Calculated properties

[PBEsol] TiNiCuAl in F-43m, (110) surface, 10.4 Å film: electron work function = 4.34 eV
[HSE06] hexagonal VW3B8 in P6/mmm (remark: doubtful: it includes the strain energy of another functional's geometry): E_form = -0.22 eV atom⁻¹
[HSEsol] InAl4PSb4 in I-4, (100) surface, 4.8 Å film: calculated energy band gap = 0.00 eV
[r2SCAN] L12 Pt3Sn in Pm-3m, Mo_Sn, 1 of 8 replaced: electronic DOS in a window of about ±0.4 eV centered on the Fermi energy = 0.430 states/eV per atom, spin polarisation near the Fermi level = 19.37 %, net μ_spin per cell = 1.896 μB, maximum atom-resolved spin moment = 1.320 μB
[HSE06] orthorhombic Y6Rh5Pd in Cmmm: electronic DOS in a window of about ±0.4 eV centered on the Fermi energy = 0.407 states/eV per atom
[r2SCAN] CaMn7O12 in Im-3, F substituting for O, 4.17% F (remark: not the ground state): electronic DOS in a window of about ±0.4 eV centered on the Fermi energy = 0.151 states/eV per atom, spin polarisation near the Fermi level = 99.81 %, net μ_spin per cell = 55 μB, maximum atom-resolved spin moment = 3.577 μB
[PBEsol] CaAg2Se2 in P-3m1: frequency of the lowest Γ-point optical mode (negative values denote imaginary frequencies) = 65.05 cm-1
[HSE06] orthorhombic Y3Sn7 in Cmmm: electronic DOS in a window of about ±0.4 eV centered on the Fermi energy = 0.343 states/eV per atom
[PBEsol] Heusler TaCo2Al, Mo_Ta, 1 of 8 replaced: substitution energy = 1.09 eV
[LDA] TaIr2Ga in I4/mmm, (100) surface, 8.0 Å film: calculated energy band gap = 0.00 eV
[r2SCAN] tetragonal MnAgIn2Te4 in I-42m, Cd_In, 1 of 8 replaced: electronic DOS in a window of about ±0.4 eV centered on the Fermi energy = 0.262 states/eV per atom, spin polarisation near the Fermi level = -59.13 %, net μ_spin per cell = 17.58 μB, maximum atom-resolved spin moment = 4.164 μB
[PBEsol] MgSbSe2Br, (110) film, about 11 Å thick (on the ordered crystal's own axes): valence band maximum below the vacuum level = 5.76 eV